Relaxed structures from a DFT study of the aqueous equilibrium [Cd(C5H7O2)(H2O)4]⁺ ⇌ [Cd(C5H7O2)(OH)(H2O)3] + H⁺; ligand, in any protonation state: acetylacetonate

They can include metastable forms and fragments. Learned potentials proposed many of the starting structures.

A dissolved species (5 C, 1 Cd, 12 H and 5 O atoms, singlet), relaxed in B3LYP-D4 in a continuum of water:
23
pbc="F F F"
Cd -1.478 -1.004 0.566
C 2.061 1.346 2.231
C 1.225 0.556 1.25
O 0.208 -0.038 1.74
C 1.629 0.528 -0.104
C 1.025 -0.158 -1.176
C 1.675 -0.081 -2.538
O -0.04 -0.864 -1.119
H 2.404 0.676 3.037
H 1.43 2.118 2.702
H 2.93 1.824 1.762
H 2.532 1.088 -0.344
H 0.951 0.328 -3.263
H 1.929 -1.1 -2.875
H 2.582 0.538 -2.542
O -3.057 -1.426 -1.258
O -2.46 1.176 0.502
O -2.525 -2.39 1.789
H -2.565 -1.632 -2.07
H -3.586 -2.22 -1.081
H -3.011 1.293 -0.289
H -1.768 1.854 0.427
H -2.092 -2.41 2.655

A dissolved species (5 C, 1 Cd, 10 H and 4 O atoms, singlet), relaxed in B3LYP-D4 in a continuum of water:
20
pbc="F F F"
Cd -0.864 1.029 -1.745
C -1.087 0.67 2.732
C -0.753 0.324 1.301
O -1.254 1.106 0.421
C 0.058 -0.803 1.054
C 0.478 -1.329 -0.186
C 1.323 -2.579 -0.188
O 0.207 -0.852 -1.343
H -2.182 0.672 2.857
H -0.736 1.693 2.948
H -0.64 -0.027 3.452
H 0.391 -1.349 1.935
H 1.534 -2.95 0.822
H 0.804 -3.364 -0.764
H 2.273 -2.373 -0.708
O 1.049 2.436 -1.536
O -1.973 1.763 -3.355
H 1.349 2.793 -2.388
H -1.786 1.201 -4.122
H 1.809 1.94 -1.19

A dissolved species (5 C, 1 Cd, 8 H and 3 O atoms, singlet), relaxed in B3LYP-D4 in a continuum of water:
17
pbc="F F F"
Cd -2.032 1.111 1.048
C 1.845 -0.969 1.857
C 0.704 -0.364 1.079
O -0.228 0.151 1.793
C 0.745 -0.408 -0.328
C -0.203 0.09 -1.244
C 0.059 -0.069 -2.72
O -1.301 0.685 -0.949
H 2.619 -1.395 1.207
H 2.293 -0.196 2.503
H 1.451 -1.756 2.522
H 1.621 -0.886 -0.764
H 1.007 -0.583 -2.927
H 0.072 0.926 -3.194
H -0.771 -0.634 -3.175
O -3.635 1.992 1.988
H -4.246 2.304 1.303

A dissolved species (5 C, 1 Cd, 12 H and 5 O atoms, singlet), relaxed in B3LYP-D4 in a continuum of water:
23
pbc="F F F"
Cd 1.641 0.964 -0.153
C -0.708 -1.543 2.832
C -0.444 -0.609 1.673
O 0.706 -0.059 1.653
C -1.473 -0.409 0.725
C -1.46 0.443 -0.398
C -2.711 0.546 -1.239
O -0.477 1.162 -0.79
H -1.717 -1.974 2.811
H -0.566 -0.995 3.778
H 0.036 -2.357 2.816
H -2.4 -0.954 0.901
H -3.042 1.598 -1.266
H -3.529 -0.081 -0.863
H -2.475 0.256 -2.276
O 2.003 -1.262 -0.964
O 2.034 1.687 -2.453
O 3.378 2.03 0.435
H 3.501 1.898 1.386
H 2.922 1.448 -2.763
H 2.171 -1.277 -1.92
H 1.427 1.256 -3.077
H 1.184 -1.771 -0.847

A dissolved species with 12 outer waters (5 C, 1 Cd, 36 H and 17 O atoms, singlet), relaxed in B3LYP-D4 in a continuum of water:
59
pbc="F F F"
Cd -0.353 -0.448 -0.051
C -3.379 -1.387 3.299
C -2.88 -0.993 1.931
O -1.628 -1.139 1.727
C -3.808 -0.518 0.98
C -3.56 -0.174 -0.361
C -4.72 0.219 -1.241
O -2.412 -0.175 -0.932
H -4.453 -1.199 3.428
H -2.814 -0.833 4.066
H -3.177 -2.459 3.461
H -4.845 -0.45 1.31
H -4.529 1.215 -1.671
H -5.675 0.228 -0.702
H -4.786 -0.489 -2.084
O 0.292 -2.594 -0.508
O 0.316 0.422 -2.169
O 1.083 0.763 1
H 1.298 0.356 1.861
H 1.252 0.17 -2.381
H 1.278 -2.627 -0.645
H -0.269 0.017 -2.847
H -0.115 -2.884 -1.365
O 0.778 3.337 0.662
H 0.872 2.354 0.873
H 0.403 3.341 -0.251
O -0.945 -3.287 -2.835
H -0.333 -3.608 -3.516
H -1.275 -2.42 -3.173
O -1.795 -0.757 -3.453
H -2.373 -0.451 -4.168
H -2.221 -0.482 -2.599
O -0.258 3.096 -1.905
H 0.232 3.596 -2.575
H -0.023 2.15 -2.066
O 4.074 -1.256 1.313
H 4.033 -0.379 0.855
H 5.006 -1.393 1.544
O 2.963 -2.582 -0.898
H 3.388 -2.221 -0.086
H 3.026 -1.842 -1.541
O 3.471 3.759 0.291
H 2.488 3.704 0.414
H 3.596 4.294 -0.506
O 3.423 0.973 -0.089
H 2.489 0.889 0.312
H 3.626 1.932 -0.015
O -1.186 4.248 2.34
H -0.462 3.947 1.735
H -0.916 5.133 2.626
O 2.925 -0.229 -2.404
H 3.483 0.045 -3.147
H 3.215 0.312 -1.615
O 0.078 -2.604 3.209
H 0.298 -3.356 2.639
H -0.6 -2.088 2.699
O 2.123 -0.728 3.295
H 1.451 -1.448 3.263
H 2.83 -1.001 2.671

A dissolved species with 12 outer waters (5 C, 1 Cd, 38 H and 18 O atoms, singlet), relaxed in B3LYP-D4 in a continuum of water:
62
pbc="F F F"
Cd 0.533 0.02 0.523
C -1.5 3.883 2.041
C -0.382 2.95 1.651
O -0.755 1.796 1.221
C 0.944 3.39 1.778
C 2.138 2.704 1.457
C 3.448 3.424 1.673
O 2.217 1.521 0.985
H -2.136 4.068 1.16
H -1.137 4.841 2.434
H -2.134 3.391 2.797
H 1.071 4.399 2.168
H 3.315 4.405 2.146
H 3.95 3.559 0.701
H 4.111 2.802 2.295
O 0.544 -0.774 2.815
O -1.653 -1.116 0.505
O 1.495 -1.766 -0.299
O 0.368 0.944 -1.687
H -0.364 -0.596 3.123
H 0.598 -1.755 2.7
H -1.586 -2.099 0.605
H -2.039 -0.789 1.35
H 1.367 -2.491 0.333
H 0.358 0.129 -2.248
H -0.532 1.334 -1.727
O 4.653 0.677 0.077
H 4.992 1.416 -0.45
H 3.778 0.992 0.419
O 3.922 -1.624 -1.304
H 4.273 -0.801 -0.895
H 3.008 -1.717 -0.889
O 3.164 -1.436 -3.891
H 3.529 -1.496 -2.965
H 3.491 -2.228 -4.343
O 0.612 -1.555 -2.76
H 0.914 -1.77 -1.823
H 1.435 -1.571 -3.299
O -1.592 -4.707 -1.779
H -2.323 -5.313 -1.973
H -1.771 -3.894 -2.327
O -2.179 2.004 -1.185
H -2.676 1.171 -1.355
H -1.853 1.927 -0.261
O -1.533 -3.828 0.757
H -1.568 -4.208 -0.164
H -2.307 -4.182 1.22
O -3.221 -0.536 -1.592
H -4.153 -0.708 -1.392
H -2.717 -0.801 -0.775
O -1.912 -2.435 -3.216
H -0.98 -2.114 -3.129
H -2.443 -1.783 -2.706
O -3.67 4.313 -1.397
H -3.168 3.467 -1.312
H -4.449 4.193 -0.834
O -2.221 0.183 2.839
H -3.072 0.472 3.2
H -1.856 0.95 2.337
O 0.765 -3.419 2.165
H -0.066 -3.688 1.703
H 0.957 -4.126 2.799
